Calculated properties

gas-phase dissociation Y(NH2)(OEt)2 → Y(NH2)(OEt) + OEt by PBE0-D3(BJ)//ωB97X-D3(BJ) (remark: not checked against measurements; a structure keeps a stray imaginary mode) -> bond cleavage energy at 0 K 4.55 eV
one strontium atom on an unsupported 1T-ZrS2 monolayer with two sulfur vacancies, one on each side, at the closest possible distance by rev-vdW-DF2 on r²SCAN+rVV10 geometries (remark: the same calculation in r2SCAN+rVV10 missed its lab check; includes a lasting relaxation of the sheet; the empty opening is metastable) -> Eb at the lowest-energy site, relative to the free atom (positive = bound) 3.54 eV, energy of the transition state for crossing the sheet, with the free atom as zero -1.90 eV, energy relative to an adatom on the pristine sheet at its deepest site 0.24 eV, energy change from an adatom on the pristine sheet to the transition state for crossing the sheet 1.88 eV
Si, S_{Si}-Te_{Si} associate, net spin 1 μB at charge +1 and 0 μB at charge 0 by HSE06 hybrid DFT (remark: depends on the cell's size; such barriers missed their lab check, and real ones can be far lower) -> activation barrier for capture of an electron at charge +1, Marcus model 0.10 eV
Zn2SnO4 (P4122) with Cl on 3.12% of the O sites (1.5×10²¹ cm⁻³), periodic array of neutral dopants, site beside 3 Zn and 1 Sn, at the undoped r2SCAN lattice, site symmetry 1, no spin-orbit coupling by LAK on r²SCAN geometries (remark: not checked against measurements) -> Fermi energy measured from the bottom of the conduction band 1.343 eV
α-Al2O3 (0001) (hydroxylated, bridging OH: 15.3 nm⁻²), C atom (in a molecule with no bond to the surface; bonded to 3 H and C) of intact adsorbed Pt(MeCp)Me3, coverage 0.73 per nm² by r²SCAN ΔSCF on r²SCAN+rVV10 geometries (remark: not checked against measurements) -> core-level C 1s binding-energy shift (relative to C bonded to 3 H and C in gaseous Pt(MeCp)Me3) -1.00 eV, initial-state part of the C 1s shift (relative to C bonded to 3 H and C in gaseous Pt(MeCp)Me3) -0.17 eV, final-state (screening) part of the C 1s shift (relative to C bonded to 3 H and C in gaseous Pt(MeCp)Me3) -0.83 eV
reaction [CH3][N]1[Si]2[N]([CH3])[C]12[CH3]* → cyclo[C(CH3)N(CH3)SiN(CH3)]* on Ni/Si-terminated NiSi(010) (axes b < a < c) by rev-vdW-DF2 (remark: this method missed its lab check; further bonds break past the saddle) -> energy barrier for the surface reaction from the adsorbed initial state 0.31 eV
a 4-atom In cluster on 4H-SiC(0001), with one H on each top Si atom, unreacted with the surface by DFT (PBEsol) (remark: the same calculation in r2SCAN+rVV10 missed its lab check; a larger cell may hold a lower, longer shape) -> heaped or upright form energy, taken relative to the flat-lying form 0.41 eV
aqueous conversion of [Cu(C3H4N2)2(OH)(H2O)2]⁺ (square pyramidal, doublet, ligand bound by 2 ring N, protonated at ring N ×2) to [Cu(C3H4N2)2(OH)(H2O)]⁺ (square planar, doublet, ligand bound by 2 ring N, protonated at ring N ×2), balanced by liquid water; ligand, in any protonation state: imidazole by PBE0-D3(BJ)/SMD//B3LYP-D4 with no outer waters (remark: not checked against measurements) -> ΔG° at 25 °C -1.2 kJ mol⁻¹